According to LDA, a neutral Cu-on-Ti antisite (8-fold site) in Ti3Co4Cu in R-3m (32-atom cell, from the pure elements) (remark: doubtful: it includes the strain energy of another functional's geometry) has a defect formation energy of 1.3 eV.

At the mBEEF level, a neutral interstitial H atom in Pt5Al in P-62m (Al-rich environment, 36 atoms per supercell) (remark: doubtful: it includes the strain energy of another functional's geometry) shows a defect formation energy of 0.7 eV.

According to r2SCAN+D3(BJ), a neutral missing In atom (site 1 of 4) in In4Al3P4As3 in P1 (28-site supercell, all Δμ = 0 relative to the elemental phases) (remark: doubtful: it includes the strain energy of another functional's geometry) has a defect formation energy of 4.5 eV.

At the HSE06 level, a neutral Ga vacancy in BiGaSe3 in P-1 (30-atom cell, from the pure elements) (remark: doubtful: it includes the strain energy of another functional's geometry) shows a defect formation energy of 3.4 eV.

According to PET-OMAD-S (machine-learned potential), a neutral missing Pd atom in Mg5Pd4In4 in P-1 (26-site supercell, all Δμ = 0 relative to the elemental phases) (remark: doubtful: it relaxed to a cell whose proportions differ from the given one's by over 8%) has a defect formation energy of 1.4 eV.

According to AM05, a neutral Sc vacancy in Sc2NO in R-3m (28-atom cell, from the pure elements) (remark: doubtful: it includes the strain energy of another functional's geometry) has a defect formation energy of 3.0 eV.

According to BEEF-vdW, a neutral missing In atom (next to 2 In and 10 Sn) in In3Sn5 in Pmmm (In-rich environment, 32 atoms per supercell) (remark: doubtful: it includes the strain energy of another functional's geometry) has a defect formation energy of 0.2 eV.

According to SevenNet-l3i5 (machine-learned potential), a neutral missing O atom (site 2 of 2) in alpha-boron oxide (B-rich environment, 45 atoms per supercell) has a defect formation energy of 1.6 eV.

At the LDA level, a neutral Sn-on-Ti antisite (next to 4 S and 2 Se) in a sheet of TiSnS3Se (36-site supercell, all Δμ = 0 relative to the elemental phases) (remark: doubtful: it includes the strain energy of another functional's geometry) shows a defect formation energy of 3.0 eV.

At the OFR2 level, a neutral La-on-Cu antisite in quadruple perovskite LaFe4Cu3O12 (40-site supercell, all Δμ = 0 relative to the elemental phases) (remark: doubtful: it includes the strain energy of another functional's geometry) shows a defect formation energy of -5.9 eV.

According to r2SCAN, a neutral missing C atom (next to 2 Ta and 4 Ti) in TiTaC2 in P4/mmm (32-site supercell, all Δμ = 0 relative to the elemental phases) has a defect formation energy of 1.0 eV.

According to LDA, a neutral missing Se atom (site 2 of 3) in NaPSe3 in P-1 (30-site supercell, all Δμ = 0 relative to the elemental phases) (remark: doubtful: it includes the strain energy of another functional's geometry) has a defect formation energy of 0.8 eV.